{"compound": "Cs2MgMnF6", "space_group": "P-6m2", "method": "r²SCAN+U", "volume [Å3/atom]": 16.5}
{"compound": "Sm3Hg5", "space_group": "Cmcm", "method": "GGA-PBEsol", "heat of formation [eV/atom]": -0.56}